## SrIrFeGe2 (space group I-4m2)
PBEsol+DMFT results
computed Eg: 0.00 eV

## SrSnSO6 (space group P312)
DFT (r2SCAN) results
density: 4.808 g cm⁻³
mean nearest-neighbour (NN) spacing: 1.821 angstrom
cell parameter a: 5.021 angstrom
c: 5.289 angstrom
average distance from the Sn site to its 6 nearest neighbors: 2.051 angstrom

## Na2CaSbH (space group P4/mmm)
PET-MAD-S 1.6 (machine-learned potential) results
Hill shear modulus: 28.39 GPa
Young's modulus E in the Hill approximation: 65.38 GPa
second-order elastic constant C11: 77.81 GPa
second-order elastic constant C12: 9.82 GPa
second-order elastic constant C13: 13.65 GPa
second-order elastic constant C33: 54.29 GPa

## CdZn2Te3 (space group Cmc21)
DFT (PBEsol) results
remark: doubtful
one-third of the trace of the high-frequency dielectric tensor: 8.770
directionally averaged lattice thermal conductivity κL at 300 K: 5.409 W/m·K
average lattice thermal conductivity of the isotopically pure crystal at 300 K: 5.510 W/m·K
mean long-wavelength refractive index: 2.962

## Zr3O (space group P6322)
DFT (r2SCAN) results
phonon-induced electrical resistivity parallel to the basal plane at 300 K: 181.2 uOhm cm
average distance an electron travels between collisions at 300 K: 2.217 nm

## MgZn3O4 (space group P-43m)
SCAN results
remark: doubtful: it includes the strain energy of another functional's geometry
enthalpy of formation: -1.98 eV per atom

## BaPd2Sn2 (space group P-1)
DFT (PBEsol) results
V/N: 24.5 Å3/atom

## La4Rh4PbSi3 (space group I4mm), cell parameters taken from Y4Rh4PbSi3
DFT (PBEsol) results
computed Eg: 0.00 eV